HISS predicts that TiPtS3Se (space group Cm) has a calculated band gap of 1.31 eV.
HSE06 gives the rhombohedral CdInPS(11-20) surface (space group R3m, No. 160) (slab thickness = 8.3 Å) a mean distance to the nearest neighbour of 2.501 Å, a distance between the film's outermost nuclei of 6.829 Å and a shortest distance between two atoms of 2.458 Å.
PBEsol predicts that monoclinic Sr3IrC3P2N (space group Pm, No. 6) has a bulk modulus of 32 GPa.
optB88-vdW gives V_Ti^0 (site 2 of 2) in hexagonal Ti4C2AsSe (space group P-6m2, No. 187) (pure-element reservoirs, 32-atom supercell) (remark: doubtful: it includes the strain energy of another functional's geometry) a formation energy of 4.85 eV.
PET-OMat-S (machine-learned potential) predicts that rhombohedral Nb7Mn6 (space group R-3m, No. 166) has an elastic constant C44 of 47.57 GPa, a Poisson's ratio (Hill average) of 0.377, a longitudinal speed of sound in a polycrystal of 5.286 km/s, a transverse speed of sound in a polycrystal of 2.346 km/s and an elastic Debye temperature of 319.6 K.
HSE06 predicts that a neutral Rh vacancy in YRhBC (space group P4/nmm) (32-atom cell, from the pure elements) (remark: doubtful: it includes the strain energy of another functional's geometry) has a formation energy of 0.92 eV.
MS-PBEl gives orthorhombic HfTi2Sb (space group Cmcm, No. 63) a density of states within about 0.2 eV of the Fermi level of 0.760 states/eV per atom.
HSE06 gives a (001)-oriented film of ScPdIn2 (around 11 Å in thickness, indices relative to the ordered structure's axes, outermost In exchanged for Al) a calculated band gap of 0.00 eV.